DFT results

| crystal | space group | case | functional | remark | result |
|---|---|---|---|---|---|
| Cu2Al3 | P-3m1 | freestanding 0.78-nm-thick (10-10)-oriented thin film, 7 atomic layers, symmetric Al termination | r2SCAN meta-GGA | not checked against measurements | per-atom excess energy E_exc vs. bulk (0 K, extra atoms vs. Al metal) 0.335 eV atom⁻¹; E_excess/A_nominal at 0 K (surplus atoms vs. metallic Al) 1.45 J m-2 |
| Re | P63/mmc | isolated [10-10] nanowire with a diameter of 0.56 nm, made, 8 atoms per unit cell | PBEsol on rescaled r2SCAN geometries | not checked against measurements | E − E_bulk per atom at 0 K 2.411 eV atom⁻¹; excess energy per unit nominal surface area at 0 K 3.70 J m-2 |